Computed values

Ag7Na6 [No. 166], compare: mixture by RPBE against the same mixture relaxed again => RPBE reaction energy for formation from the competing phases 7 meV/atom
Rh4YCe [No. 216], compare: mixture by RPBE against the same mixture relaxed again => RPBE reaction energy for formation from the competing phases 24 meV/atom
GaBeCuSe3 [No. 8], compare: mixture by RPBE against the same mixture relaxed again => RPBE reaction energy for formation from the competing phases 31 meV/atom
AlTa4C3 MAX phase, compare: mixture by RPBE against the same mixture relaxed again => RPBE reaction energy for formation from the competing phases 1 meV/atom